{"compound": "Sn3GeTeS3", "space_group": "Pmn21", "method": "r2SCAN meta-GGA", "density [g/cm³]": 5.07, "energy above competing phases [meV/atom]": 26, "cohesive energy [eV/atom]": 3.46}
{"compound": "LiLuHg2", "space_group": "#225", "method": "r2SCAN meta-GGA", "density [g/cm³]": 11.56, "energy above competing phases [meV/atom]": 4, "cohesive energy [eV/atom]": 2.15, "states at Fermi level [per eV per atom]": 0.53}
{"compound": "ScVIr5P2", "space_group": "P4/mmm", "method": "DFT (PBEsol)", "density [g/cm³]": 14.52, "states at Fermi level [per eV per atom]": 0.59}
{"compound": "Li4TiGeO6", "space_group": "#8", "method": "r2SCAN meta-GGA", "density [g/cm³]": 3.13, "cohesive energy [eV/atom]": 5.12}